Simulation summary

formula  symmetry  theory  result
TmRh2Ge2  I4/mmm  r2SCAN  EFG V$_{zz}$ (Rh) -1.55 ×10²¹ V/m²; EFG asymmetry (Rh) 0.00; EFG V$_{zz}$ (Ge) 2.84 ×10²¹ V/m²; EFG asymmetry (Ge) 0.00; absolute value of the nuclear quadrupole coupling constant of germanium 13.5 MHz; highest NQR transition frequency for Ge 2.25 MHz
erbium cobalt carbide (ErCoC$_2$)  Amm2  r2SCAN  interband ε$_2$ at 0.5 eV 15; interband ε$_2$ at 0.75 eV 22; interband ε$_2$ at 1 eV 13; interband ε$_2$ at 1.25 eV 14; interband ε$_2$ at 1.5 eV 12; interband ε$_2$ at 2 eV 13
cerium magnesium phosphide (Ce$_6$Mg$_{23}$P)  Fm$\bar{3}$m  r2SCAN  N_5d(E$_F$) of Ce in states/(eV·Ce atom) 1.19; N_4f(E$_F$) of Ce in states/(eV·Ce atom) 0.39; N_3p(E$_F$) of P in states/(eV·P atom) 0.054
cesium sodium gold arsenide (Cs$_3$NaAu$_2$As$_2$)  Pm  r²SCAN+rVV10  hole effective mass along the b axis 1.6 m_e; hole eff. mass (c direction) 2.2 m_e; hole effective mass perpendicular to the bc plane 7.3 m_e